Computed values

Si dangling bond (backed by two C and one N) with As substituted for the Si, near the interface of nitrided SiO₂ on 4H-SiC(112̄0), d = 0.7 Å into 4H-SiC from interface 2; r2SCAN (remark: one site in one model; shallow levels aren't counted); charge state of lowest formation energy for EF from Ev to Ec of 4H-SiC 0.00 e